diamond cubic elemental silicon (space group Fd-3m, cubic), Ag_{Si} defect, charge -2, spin 1/2, about C1 symmetry, nucleus: Ag with 4 Si at 2.40 to 2.44 Å, part of the defect, 2.44 Å from the atom with the most spin by HSE06 hybrid DFT (remark: transition-metal guests' couplings missed their lab check; the orbital term is left out, and may be large) -> anisotropic ¹⁰⁷Ag hyperfine constant b (A_∥ = a + 2b) -17.1 MHz
InGaZnO4 (indium gallium zinc oxide) (space group P2/m, monoclinic), Ag_{Ga} defect, Ga and Zn ordered in rows, charge +1, spin 1/2, about Cs symmetry, nucleus: Ag with 5 O at 1.97 to 2.25 Å, part of the defect, 2.25 Å from the atom with the most spin by r²SCAN on HSE06 geometries (remark: transition-metal guests' couplings missed their lab check; the orbital term is left out, and may be large) -> anisotropic ¹⁰⁷Ag hyperfine constant b (A_∥ = a + 2b) -10.7 MHz